1. ordered Zn$_{0.25}$Cd$_{0.75}$S in Pm-3m: DFT (LDA) (remark: doubtful: the cell and its end members may not have kept one structure) alloy formation enthalpy from the Fm-3m parent compounds CdS and ZnS 38.29 meV atom⁻¹
2. Zn3CdS4 in Pm-3m: DFT (LDA) (remark: doubtful: the cell and its end members may not have kept one structure) alloy formation enthalpy from the Fm-3m parent compounds CdS and ZnS 46.22 meV atom⁻¹